First-principles data

Task: estimate the r2SCAN+rVV10 result for Ca2(O2)F2 [P63/mmc].
Answer: volume 13.5 Å³ per atom

Task: estimate the strained cells' stresses (r2SCAN+rVV10) result for PbCuScTe3 [Cmcm] (temperature: 600, bands: hse06, carriers: electrons, doping: 19).
Answer: longitudinal modulus, as AMSET was given it 70 GPa

Q: What does r2SCAN+rVV10 give for ScMgAl2(1 1 2) [I4/mmm]?
A: The work function is 3.95 eV.

Q: What does r²SCAN give for Ru3Ir [P6_3/mmc]?
A: The formation energy is -0.06 eV per atom.

Q: What does r2SCAN+rVV10 give for Mg3Te2Se [Imm2]?
A: The magnetic moment is 0.00 μB per atom.

Task: estimate the r²SCAN result for SrHoNiH5 [P21/m].
Answer: bulk modulus 62 GPa

Task: estimate the r²SCAN result for Sc7Zn2B10 [Cmmm].
Answer: shear modulus 132 GPa and Young's modulus 305 GPa

Task: estimate the r²SCAN result for Li3B3Te2O12 [Ia-3d].
Answer: computed band gap 3.93 eV

Q: What does HSE give for MgZnS2 [Pmc21]?
A: The volume is 21.4 Å³ per atom.

Q: What does r2SCAN+U give for Sr2CoTeO6 [P21/c]?
A: The formation energy is -2.24 eV per atom.

Task: estimate the r²SCAN result for Zn2NCl [Pna2_1] (remark: without LO-TO splitting).
Answer: highest zone-center phonon 726 cm⁻¹

Task: estimate the HSE result for ZrSnO3 [R-3].
Answer: magnetic moment 0.00 μB per atom

Task: estimate the GGA-PBEsol result for BaSr2Nb4O8Te [P2_1/m].
Answer: volume 15.7 Å³ per atom

Q: What does r²SCAN give for InNb6S8 [P-3]?
A: The magnetic moment is 0.00 μB per atom.

Q: What does r²SCAN give for Sc3MgB8 [P6/mmm]?
A: The magnetic moment is 0.00 μB per atom.

Q: What does HSE give for Y7ScO12 [C2/c]?
A: The computed band gap is 5.54 eV.

Task: estimate the Boltzmann equation in r2SCAN+U result for MoBO3 [R-3c] (temperature: 300).
Answer: mean width of the phonons, as a share of their frequency, at 300 K by the Boltzmann equation in r2SCAN+U 0.58 % and share of the lattice thermal conductivity that is tunnelling between modes at 300 K by the Boltzmann equation in r2SCAN+U 0.81 %

Task: estimate the r2SCAN+U result for Sr4HgMn2O9(11-21) [P321].
Answer: surface energy 1.03 J/m²

Task: estimate the HSE result for LiCdAl3P4 [P-4m2].
Answer: computed band gap 1.80 eV

Q: What does r2SCAN+U give for CuMgPt2O6 [Cmmm] (temperature: 300) (remark: without scattering by spins)?
A: The lattice thermal conductivity in its best direction at 300 K by the Boltzmann equation in r2SCAN+U is 39.53 W/(m K), the mean lattice thermal conductivity with one isotope of each element at 300 K by the Boltzmann equation in r2SCAN+U is 27.11 W/(m K), the lattice thermal conductivity along a at 300 K by the Boltzmann equation in r2SCAN+U is 23.49 W/(m K), the lattice thermal conductivity along b at 300 K by the Boltzmann equation in r2SCAN+U is 17.19 W/(m K) and the lattice thermal conductivity along c at 300 K by the Boltzmann equation in r2SCAN+U is 39.53 W/(m K).

Task: estimate the the Bethe-Salpeter equation (on r2SCAN's bands, from G0W0's gap) result for NaNO [P2_1/c].
Answer: computed photon energy of the first bright exciton (counted from G0W0's gap) 4.11 eV

Task: estimate the r²SCAN result for Rb2YReN4 [Pc].
Answer: bulk modulus 44 GPa

Task: estimate the r2SCAN+rVV10 result for the (310) surface of Ga4Sb3As [P-43m].
Answer: surface energy 0.78 J/m²

Q: What does r²SCAN give for Sc2TiO5 [Cmcm] (temperature: 300)?
A: The lattice thermal conductivity along c at 300 K by the Boltzmann equation in r2SCAN is 9.54 W/(m K).